1. CN$_{4}$Si$_{2}$ (Aea2), Mo$_{i}$ center: HSE06 hybrid DFT shortest Mo–C bond length, q = -3 2.09 Å, shortest Mo–C bond length, q = -4 2.05 Å